r²SCAN predicts that BiInS2 in P-1, #2 has a volume of 27 Å³/atom.

r²SCAN predicts that Y3Si4 in Immm, #71 has a volume of 20 Å³/atom.

rev-vdW-DF2 predicts that Ga8AlGe3Br32 in C2/m, #12 has a volume of 32 Å³/atom.

r²SCAN gives MoPdSi in Pnma, #62 a volume of 14 Å³/atom.

r²SCAN gives Al28C21P in R3, #146 (non-spin-polarized) a volume of 11 Å³/atom.

r²SCAN predicts that Ta5Ga2Si in I4/mcm, #140 has a volume of 16 Å³/atom.

r2SCAN+rVV10 predicts that Hf3Te2 in I4/mmm (no spin) has a volume of 25 Å³/atom.

r²SCAN gives Ca3SnSe4 in P4/mmm a volume of 27 Å³/atom.

r2SCAN+rVV10 gives Sc3GaN in Pm-3m, #221 a volume of 17 Å³/atom.

SCAN gives MgHg3Te4 in P-43m, #215 a volume of 34 Å³/atom.

r2SCAN+rVV10 predicts that Ba3BiP in P2_1/c, #14 has a volume of 40 Å³/atom.

r2SCANh predicts that MgHg7Zn24S32 in Cm, #8 has a volume of 21 Å³/atom.

r²SCAN predicts that Pd5SnTe2 in I4/mmm has a volume of 20 Å³/atom.

r2SCAN+rVV10 predicts that Pb15CuS48 in Cm, #8 has a volume of 26 Å³/atom.

r2SCAN+rVV10 gives BiInO4 in P2/c, #13 a volume of 13 Å³/atom.

r²SCAN gives Hg6Tl2Te in C2/c, #15 a volume of 31 Å³/atom.

r2SCAN+rVV10 predicts that ZnRuO4 in Cmmm, #65 has a volume of 10 Å³/atom.

r²SCAN predicts that Sc5Ir4Ge10 in P4/mbm, #127 has a volume of 18 Å³/atom.

r2SCAN+rVV10 predicts that Pb4SnS5 in R-3m has a volume of 26 Å³/atom.

r²SCAN gives Sr3Ga3NbSi2O14 in P321, #150 a volume of 13 Å³/atom.

r²SCAN gives Sr2BeSi2O7 in P-42_1m, #113 a volume of 13 Å³/atom.

r²SCAN predicts that La24HfTi11O60 in Pm, #6 has a volume of 16 Å³/atom.

r2SCAN+rVV10 predicts that Ag2Al2Te3Se in C2, #5 has a volume of 29 Å³/atom.

HSE06+D3 gives Ag2HgGeSe3S in Cm a volume of 24 Å³/atom.

r²SCAN gives Ba7Sr8NbO16 in R-3m a volume of 18 Å³/atom.

r2SCAN+D4 gives Al2Te4O11 in P2_1/c, #14 a volume of 14 Å³/atom.

r²SCAN gives SrLa8Ir4 in C2/m, #12 a volume of 36 Å³/atom.

r2SCAN+rVV10 predicts that Ag2SiTe2Se in Cmc2_1, #36 has a volume of 28 Å³/atom.

HSE06 gives PmTiSbO6 in P312, #149 a volume of 13 Å³/atom.

r2SCAN+rVV10 gives LaCu2Al4Si in Pmm2 a volume of 18 Å³/atom.

r2SCAN+rVV10 gives Zn5TeS4 in R3m, #160 a volume of 21 Å³/atom.

r2SCAN+rVV10 gives Cd2Si2AsP3 in P-4, #81 a volume of 22 Å³/atom.